First-principles data

Calculations on the (001) surface of rock-salt PbTe (Fm-3m) (9.7 Å film) with DFT-LDA yield an ionization potential (IP) of 4.8 eV. In the lab, PbTe (Fm-3m) shows an ionisation energy of 5 eV (photoemission threshold).